DFT results

compound; system; method; remark; result
clean Cu2O(111) surface; "Cl atom (in Cl4Si2; bonded to Si; one of 3 alike) of reacted Si2Cl6 (split into Cl4Si2 (on Cu and O) and 2 × Cl (on Cu)), 0.81 nm⁻² coverage"; r²SCAN ΔSCF on r²SCAN+rVV10 geometries; "its lab check passed, but had no case like this; another termination may be more stable; the surface is metastable, as it has a lower form; other products may be lower"; Cl 2p3/2 binding energy (referenced to the vacuum level of the adsorbate-free surface, calibrated to one measured line) 204.84 eV
hydroxylated (001) face of anatase-phase TiO2 bearing 4.7 terminal OH groups per square nanometer; "Cl atom (in ClH2Si; bonded to Si) of the adsorbed product of the step O-H* + SiH2Cl2 → O-SiH2Cl* + HCl, 0.78 nm⁻² coverage"; HSE06 ΔSCF on r²SCAN+rVV10 geometries; "its lab check passed, but had no case like this; the real surface's full reconstruction is left out; the product may have lower forms"; Cl 2p3/2 binding energy (referenced to the vacuum level of the adsorbate-free surface, calibrated to one measured line) 205.12 eV
bare In0.5Ga0.5As(110); Cl atom (bonded to In of the surface) of reacted Cl2 (split into Cl (on In) and Cl (on As)), coverage 0.69 per nm²; PBEsol ΔSCF on r²SCAN+rVV10 geometries; "its lab check passed, but had no case like this; the alloy is an ordered stand-in; other products may be lower"; Cl 2p3/2 binding energy (referenced to the vacuum level of the adsorbate-free surface, calibrated to one measured line) 202.51 eV
bare cubic TaN(100), distorted; "Cl atom (in ClSn; bonded to Sn, and to Ta of the surface) of reacted SnCl4 (split into Cl2Sn (on Ta) and 2 × Cl (on Ta)), coverage 0.65 per nm²"; PBEsol ΔSCF on r²SCAN+rVV10 geometries; "its lab check passed, but had no case like this; the thin slab distorts; the surface is metastable, as it has a lower form; the slab is probably too thin, so it may be 0.4 eV off; other products may be lower"; Cl 2p3/2 BE (vs. EF, one-point calibration to experiment) 198.84 eV
bare monoclinic HfO2(-111); Cl atom (bonded to 2 Hf of the surface) of reacted PCl3 (split into Cl2P (on Hf and O) and Cl (on Hf)), coverage 0.76 per nm²; r²SCAN ΔSCF on r²SCAN+rVV10 geometries; "its lab check passed, but had no case like this; other products may be lower"; Cl 2p3/2 binding energy (referenced to the vacuum level of the adsorbate-free surface, calibrated to one measured line) 203.50 eV
bare (100)-oriented copper surface; "Cl atom (in ClH2Si; bonded to Si, and to Cu of the surface) of reacted SiH2Cl2 (split into ClH2Si (on Cu) and Cl (on Cu)), 0.99 nm⁻² coverage"; RPBE ΔSCF on r²SCAN+rVV10 geometries; "its lab check passed, but had no case like this; other products may be lower"; Cl 2p3/2 BE (vs. EF, one-point calibration to experiment) 199.23 eV
bare (111)-oriented iridium surface; Cl atom (bonded to 3 Ir of the surface) of the adsorbed product of the step MoCl5 → MoCl4* + Cl*, 0.98 nm⁻² coverage; r²SCAN ΔSCF on r²SCAN+rVV10 geometries; "its lab check passed, but had no case like this; the product may have lower forms"; Cl 2p3/2 BE (vs. EF, one-point calibration to experiment) 198.66 eV
(111) face of TiN with NH filling all positions of the missing next nitrogen layer; "Cl atom (in Cl3Zr; bonded to Zr; accepting an H bond from N; one of 3 alike) of the adsorbed product of the step N-H* + ZrCl4 → N-ZrCl3* + HCl, 1.08 nm⁻² coverage"; r²SCAN ΔSCF on r²SCAN+rVV10 geometries; "its lab check passed, but had no case like this; an idealized termination; the product may have lower forms"; Cl 2p3/2 BE (vs. EF, one-point calibration to experiment) 198.49 eV
bare Ta(110); Cl atom (bonded to Si, and to 3 Ta of the surface) of intact adsorbed SiMe3Cl, coverage 0.81 per nm²; PBEsol ΔSCF on r²SCAN+rVV10 geometries; "its lab check passed, but had no case like this; at best metastable, as a reacted form is lower"; Cl 2p3/2 BE (vs. EF, one-point calibration to experiment) 200.88 eV
AlN(0001) with its top Al layer fully capped by OH and H2O in a 3:1 ratio; "Cl atom (bonded to B; accepting 2 H bonds from O; one of 3 alike) of intact adsorbed BCl3, 1.00 nm⁻² coverage"; PBEsol ΔSCF on r²SCAN+rVV10 geometries; "its lab check passed, but had no case like this; the slab has an unscreened polarization field; the surface is metastable, as it has a lower form; the slab's own field lowers the top's lines by roughly 0.55 eV against the substrate's; a bond of the surface opens"; Cl 2p3/2 binding energy (referenced to the vacuum level of the adsorbate-free surface, calibrated to one measured line) 203.90 eV
(010)-oriented β-Ga2O3 with a hydroxylated surface (terminal OH: 5.8 × 10¹⁴ cm⁻², bridging OH: 5.8 × 10¹⁴ cm⁻²); "Cl atom (in Cl3Ti; bonded to Ti; accepting an H bond from O) of the adsorbed product of the step O-H* + TiCl4 → O-TiCl3* + HCl, 0.73 nm⁻² coverage"; HSE06 ΔSCF on r²SCAN+rVV10 geometries; "its lab check passed, but had no case like this; the product may have lower forms"; Cl 2p3/2 binding energy (referenced to the vacuum level of the adsorbate-free surface, calibrated to one measured line) 204.07 eV
adsorbate-free Ge(100) with buckled Ge-Ge dimers in a p(2×2) arrangement; Cl atom (bonded to Ge of the surface) of reacted Si2Cl6 (split into Cl5Si2 (on Ge) and Cl (on Ge)), 0.78 nm⁻² coverage; r²SCAN ΔSCF on r²SCAN+rVV10 geometries; "its lab check passed, but had no case like this; other products may be lower"; Cl 2p3/2 binding energy (referenced to the vacuum level of the adsorbate-free surface, calibrated to one measured line) 203.11 eV
clean p(2×2)-reconstructed Si0.5Ge0.5(100) surface with asymmetric dimers; Cl atom (bonded to Si of the surface) of reacted BCl3 (split into BCl2 (on Ge) and Cl (on Si)), 0.82 nm⁻² coverage; r²SCAN ΔSCF on r²SCAN+rVV10 geometries; "its lab check passed, but had no case like this; one random arrangement of the alloy; other products may be lower"; Cl 2p3/2 binding energy (referenced to the vacuum level of the adsorbate-free surface, calibrated to one measured line) 203.89 eV
α-cristobalite-type SiO2(101) with a surface chlorine concentration of 4.9 × 10¹⁸ atoms m⁻²; "surface Cl atom (bonded to Si, and to Al of the adsorbate; level with the adsorbate-free surface's top heavy atom) beside reacted AlMe2Cl (split into CH3AlCl2 (with Cl from the slab, on Cl) and CH3 (on Si)), 0.61 nm⁻² coverage"; r²SCAN ΔSCF on r²SCAN+rVV10 geometries; "its lab check passed, but had no case like this; other products may be lower"; Cl 2p3/2 binding energy (referenced to the vacuum level of the adsorbate-free surface, calibrated to one measured line) 206.56 eV
clean (0001)-oriented α-Al2O3 surface; "Cl atom (in Cl5W; bonded to W; one of 3 alike) of reacted WCl6 (split into Cl5OW (with O from the slab, on Al) and Cl (on Al)), 0.73 nm⁻² coverage"; HSE06 ΔSCF on r²SCAN+rVV10 geometries; "its lab check passed, but had no case like this; other products may be lower; less sure, as electrons probably drifted into a level that the hole pulls down"; Cl 2p3/2 binding energy (referenced to the vacuum level of the adsorbate-free surface, calibrated to one measured line) 204.66 eV
bare (111)-oriented rhodium surface; Cl atom (bonded to Ga) of intact adsorbed GaCl3, 1.01 nm⁻² coverage; r²SCAN ΔSCF on r²SCAN+rVV10 geometries; "its lab check passed, but had no case like this; at best metastable, as a reacted form is lower; a charge-transfer final state, so the main line may lie higher"; Cl 2p3/2 BE (vs. EF, one-point calibration to experiment) 197.92 eV
amorphous Al2O3/amorphous InGaZnO4 heterostructure; "added Cl atom (bonded to 1 Al at 2.18 Å and 1 In at 2.58 Å with an angle of 108°; 2.1 Å into the amorphous Al2O3 from the interface) at an O vacancy with added Cl (charge +1; 2.1 Å into the amorphous Al2O3 from the interface) in a stack"; PBEsol ΔSCF on HSE06 geometries; "atoms' shifts narrowly missed their lab check; one small model of the interface; includes a wider rearrangement of the stack"; core-level Cl 2p3/2 binding energy (on a scale that puts the mean O 1s line of the amorphous Al2O3 at 531 eV, calibrated to one measured line of each element) 199.68 eV
uncovered (111) face of In2O3 in its bixbyite form; "Cl atom (in Cl3Ti; bonded to Ti; one of 2 alike) of reacted TiCl4 (split into Cl3Ti (on In and O) and Cl (on In)), 0.56 nm⁻² coverage"; HSE06 ΔSCF on r²SCAN+rVV10 geometries; "its lab check passed, but had no case like this; other products may be lower"; Cl 2p3/2 binding energy (referenced to the vacuum level of the adsorbate-free surface, calibrated to one measured line) 203.53 eV
bare C54-TiSi2(001); "Cl atom (bonded to Ti of the surface; one of 3 alike) of reacted InCl3 (split into In (on Si) and 3 × Cl (on Ti)), coverage 0.64 per nm²"; RPBE ΔSCF on r²SCAN+rVV10 geometries; "its lab check passed, but had no case like this; the thin slab distorts; the surface is metastable, as it has a lower form; other products may be lower"; Cl 2p3/2 BE (vs. EF, one-point calibration to experiment) 198.36 eV
amorphous Ta2O5 with 4.7 OH per nm²; "Cl atom (in Cl4Ta; bonded to Ta; accepting an H bond from O; one of 4 alike) of the adsorbed product of the step O-H* + TaCl5 → O-TaCl4* + HCl, coverage 0.79 per nm²"; HSE06 ΔSCF on r²SCAN+rVV10 geometries; "its lab check passed, but had no case like this; one small patch, and a learned potential made the glass; the surface is metastable, as it has a lower form; the product may have lower forms"; Cl 2p3/2 binding energy (referenced to the vacuum level of the adsorbate-free surface, calibrated to one measured line) 203.73 eV
uncovered (111) face of Y2O3 in its bixbyite form; Cl atom (bonded to 3 Y of the surface) of reacted HfCl4 (split into Cl3Hf (on O and Y) and Cl (on Y)), 0.52 nm⁻² coverage; HSE06 ΔSCF on r²SCAN+rVV10 geometries; "its lab check passed, but had no case like this; other products may be lower"; Cl 2p3/2 binding energy (referenced to the vacuum level of the adsorbate-free surface, calibrated to one measured line) 203.08 eV
hydroxyl-covered monoclinic ZrO2(-111) with a bridging OH density of 4.5 × 10¹⁴ cm⁻²; "Cl atom (bonded to Ti, and to Zr of the surface; one of 2 alike) of intact adsorbed TiCl4, 0.75 nm⁻² coverage"; PBEsol ΔSCF on r²SCAN+rVV10 geometries; "its lab check passed, but had no case like this; a bond of the surface opens"; Cl 2p3/2 binding energy (referenced to the vacuum level of the adsorbate-free surface, calibrated to one measured line) 203.35 eV
clean (010) face of orthorhombic NiSi (Pnma, shortest axis b); Cl atom (bonded to Al, and to Si of the surface) of intact adsorbed AlMeCl2, 0.89 nm⁻² coverage; RPBE ΔSCF on r²SCAN+rVV10 geometries; "its lab check passed, but had no case like this; the thin slab distorts; the surface is metastable, as it has a lower form; at best metastable, as a reacted form is lower"; Cl 2p3/2 BE (vs. EF, one-point calibration to experiment) 199.47 eV